Computed values

Calculations on In12C2P3N (space group P1) (+2.4% biaxial strain in the (001) plane, other dimensions held) with r2SCAN yield a mean nearest-neighbor separation of 2.477 Å, a minimum first-shell coordination distance d_min of N of 2.372 Å and a largest N–ligand distance in the first coordination shell of 2.510 Å.

Calculations on Sr₃CdPtO₆ (space group C2/c, #15) (in the Sr₃CuPtO₆ lattice) with PBEsol yield a mean nearest-neighbor separation of 2.175 Å and a ⟨dNN⟩ (Cd site, 4-fold coordination) of 2.309 Å.

Calculations on CdSr2RhO5 (space group Immm) (-2.25% biaxial strain in the (001) plane, other dimensions held) with r2SCAN yield a mean nearest-neighbor separation of 2.137 Å, a minimum first-shell coordination distance d_min of Cd of 2.709 Å and a largest Cd–ligand distance in the first coordination shell of 2.895 Å.

Calculations on SrMnZnAs (space group P4/nmm, #129) (in the SrMnZnP lattice) with PBEsol yield a mean nearest-neighbor separation of 2.589 Å and a ⟨dNN⟩ (As site, 4-fold coordination) of 2.366 Å.

With r2SCAN+D3(BJ), we obtain for TiPt₂Se₃Te₃ (space group P3m1, #156) (in the HfPt₂Se₃Te₃ lattice) a mean nearest-neighbor separation of 2.637 Å and a ⟨dNN⟩ (Ti site, 6-fold coordination) of 2.779 Å.

Calculations on ordered In₀.₄Al₀.₆As₀.₂Sb₀.₈ (space group R3m, #160) (in the In₂Ga₃AsSb₄ lattice) with r2SCAN yield a mean nearest-neighbor separation of 2.635 Å and a ⟨dNN⟩ (Al site, 4-fold coordination) of 2.658 Å.

With PBEsol, we obtain for GeBi₂Se₄ (space group R3̄m, #166) (+1.6% (0001) biaxial strain, out-of-plane dimension fixed) a mean nearest-neighbor separation of 2.800 Å, a minimum first-shell coordination distance d_min of Se of 2.703 Å and a largest Se–ligand distance in the first coordination shell of 3.028 Å.

Calculations on GaAl₂N₃ (space group Amm2, #38) (in the InAl₂N₃ lattice) with HSE06 yield a mean nearest-neighbor separation of 1.978 Å and a ⟨dNN⟩ (Ga site, 5-fold coordination) of 2.102 Å.

With r2SCAN, we obtain for a nanosheet of TaSSe (uniaxial Δa/a0 = +3%, with a the shortest lattice vector) a mean nearest-neighbor separation of 2.502 Å, a thickness t measured between outermost atomic centres of 3.184 Å, a minimum first-shell coordination distance d_min of Se of 2.591 Å, a largest Se–ligand distance in the first coordination shell of 2.623 Å and a transverse in-plane strain ε_trans of -1.054 %.

With r2SCAN, we obtain for VCr₂Mn₃ (space group P4/mmm, #123) (+1.12% shear, axes [001] and [110]) a mean nearest-neighbor separation of 2.419 Å, a minimum first-shell coordination distance d_min of Mn of 2.414 Å and a largest Mn–ligand distance in the first coordination shell of 2.468 Å.

Calculations on Hf₉Cd₃CN₂ (space group P3̄m1, #164) (in the Ti₉Cd₃CN₂ lattice) with r2SCAN yield a mean nearest-neighbor separation of 2.264 Å and a ⟨dNN⟩ (Hf site, 2-fold coordination) of 2.092 Å.

With r2SCAN, we obtain for InMgSb (space group R3m) (-3.6% biaxial strain in the (0001) plane, other dimensions held) a mean nearest-neighbor separation of 2.908 Å, a minimum first-shell coordination distance d_min of Sb of 2.882 Å and a largest Sb–ligand distance in the first coordination shell of 3.210 Å.

Calculations on SnPt₂SSe₅ (space group P3m1, #156) (-3.6% (0001) biaxial strain, out-of-plane dimension fixed) with HSE06+D3 yield a mean nearest-neighbor separation of 2.504 Å, a minimum first-shell coordination distance d_min of Se of 2.454 Å and a largest Se–ligand distance in the first coordination shell of 2.637 Å.

Calculations on CoMgGe (space group P4/nmm, #129) (in the CoGaGe lattice) with PBEsol yield a mean nearest-neighbor separation of 2.386 Å and a ⟨dNN⟩ (Mg site, 10-fold coordination) of 2.706 Å.

With HSE06, we obtain for BaPb₄S₅ (space group Immm, #71) (in the BaPb₄Se₅ lattice) a mean nearest-neighbor separation of 3.041 Å and a ⟨dNN⟩ (S site, 6-fold coordination) of 3.134 Å.

With r2SCAN, we obtain for Cd6Cu (space group R-3) (on the lattice of Ag6Cu) a mean nearest-neighbor separation of 2.766 Å and a ⟨dNN⟩ (Cd site, 12-fold coordination) of 2.863 Å.

Calculations on YLuTa₂N₄O₂ (space group Fmm2, #42) (in the LaLuTa₂N₄O₂ lattice) with r2SCAN yield a mean nearest-neighbor separation of 2.095 Å and a ⟨dNN⟩ (Y site, 8-fold coordination) of 2.620 Å.

Calculations on PdAuCu₃ (space group C2/c, #15) (+4.5% shear, axes [010] and [100]) with r2SCAN yield a mean nearest-neighbor separation of 2.554 Å, a minimum first-shell coordination distance d_min of Cu of 2.491 Å and a largest Cu–ligand distance in the first coordination shell of 2.819 Å.

With r2SCAN+D3(BJ), we obtain for ordered In₀.₇₅Ga₀.₂₅Se₀.₇₅S₀.₂₅ (space group R3m, #160) (+2.4% shear, axes [112̄0] and [0001]) a mean nearest-neighbor separation of 2.568 Å, a minimum first-shell coordination distance d_min of Se of 2.509 Å and a largest Se–ligand distance in the first coordination shell of 2.621 Å.

With r2SCAN, we obtain for Zr₂NiGa₃ (space group R3̄m, #166) (in the Zr₂AuGa₃ lattice) a mean nearest-neighbor separation of 2.785 Å and a ⟨dNN⟩ (Ni site, 6-fold coordination) of 2.640 Å.

Calculations on NiAu2InBi (space group P3m1) (on the lattice of PdAu2InBi) with r2SCAN yield a mean nearest-neighbor separation of 2.661 Å and an average first-shell bond length around the Ni site of 2.804 Å.

Calculations on Ba₂PH (space group P4/nmm, #129) (in the Ba₂AsH lattice) with HSE06 yield a mean nearest-neighbor separation of 2.767 Å and a ⟨dNN⟩ (P site, 14-fold coordination) of 3.634 Å.

With PBEsol, we obtain for NbFe₂Co₈ (space group C2/m, #12) (+1.8% shear, axes [010] and [100]) a mean nearest-neighbor separation of 2.408 Å, a minimum first-shell coordination distance d_min of Fe of 2.405 Å and a largest Fe–ligand distance in the first coordination shell of 2.555 Å.

Calculations on SnGeSSe (space group P21/m) (+2% biaxial strain in the (001) plane, other dimensions held) with r2SCAN+rVV10 yield a mean nearest-neighbor separation of 2.528 Å, a minimum first-shell coordination distance d_min of Ge of 2.424 Å and a largest Ge–ligand distance in the first coordination shell of 2.607 Å.